Calculated properties

We ran rev-vdW-DF2 on the band of the bend of OH bonded to Si (mixed with the Si-O stretch of OH bonded to Si; motion of the slab's own bonds; 4 modes per cell) at the reacting site before the step O-H* + SiMe2(NMe2)2 → O-SiMe(NMe2)2* + CH4 on α-cristobalite SiO₂(101) slab bearing 4.9 single silanols (≡Si-OH) per square nanometer of surface (cell area 1.6 nm²) (remark: such values missed their lab check in r2SCAN+rVV10) and found that its harmonic wavenumber (intensity-weighted mean) is 954 cm-1.
When the polar Pca2₁ phase of HfO₂ with 6.25 cat.% Mg and compensating vacancies on 3.12% of O sites (ε_biax = +2%, (001) film, one Hf₃₀Mg₂O₆₂ SQS, monodomain, axes: 1 long, 3 along P (P = 0 in fluorite)) is calculated with r²SCAN+rVV10 (remark: not checked against measurements), the elastic constant C44 is 78 GPa, the elastic constant C55 is 69 GPa and the elastic constant C66 is 95 GPa.
We ran harmonic transition-state theory on optB88-vdW//rev-vdW-DF2 on the reaction Rh(C₂H₅)(PF₃)₂* + H* → Rh(PF₃)₂* + C₂H₆* on the Al/Rh-terminated RhAl(110) surface (remark: the same calculation in rev-vdW-DF2 missed its lab check on barriers) and found that its log10 of the forward rate constant in s⁻¹ (200 °C, per site at unit coverages) is 8.5, its log10 of the forward rate constant in s⁻¹ (300 °C, per site at unit coverages) is 9.3, its log10 of the forward rate constant in s⁻¹ (400 °C, per site at unit coverages) is 9.9 and its log10 of the backward rate constant in s⁻¹ (300 °C, per site at unit coverages) is 1.6.
We ran DFT-r2SCAN on Br_N in α-Si₃N₄ (6c site, 3-fold coordinated by silicon, average site–Si distance 1.73 Å) and found that its Bader charge of the Br atom (defect charge +2) is -0.80 e, its Bader charge of the Br atom (defect charge 0) is -0.72 e, its Bader charge of the Br atom (defect charge -1) is -0.69 e, its Bader charge of the Br atom (defect charge -2) is -0.72 e and its Bader charge of the Br atom (defect charge -3) is -0.70 e.
When gas-phase B(SiCl₃)Cl₂ fragmentation yielding BCl₂ and SiCl₃ is calculated with r²SCAN-D4//ωB97X-D3(BJ) (remark: not checked against measurements), the bond dissociation energy at 0 K is 3.40 eV.
We ran binary-encounter-Bethe (BEB) theory on Hartree-Fock orbitals with an ωB97M-V threshold on gaseous TiH4 (name: titanium tetrahydride) (remark: not checked against measurements; Hartree-Fock's electronic state may differ from DFT's) and found that its peak total electron-impact ionization cross section is 5.97 Å² and its electron energy at the peak of the ionization cross section is 64 eV.
When the gas-phase dissociation Ru(allyl)Br(CO)3⁺ → Ru(allyl)(CO)3⁺ + Br is calculated with ωB97M-V//ωB97X-D3(BJ) (remark: not checked against measurements), the dissociation energy at 0 K is 1.32 eV.
When the reaction [C2H5S]* + HfCl4 → Cl* + [C2H5S]HfCl3 at a full inhibitor layer of ethanethiol (bound by EtSH + OH* → C2H5S* + H2O; 3.3 per nm²) on amorphous HfO2 with 6.7 OH per nm² (1.19 nm² cell) is calculated with optB88-vdW//r²SCAN+rVV10 (remark: not checked against measurements; one patch of a glass that a learned potential made), the reaction energy (from the separated reactants to the separated products) is 0.18 eV.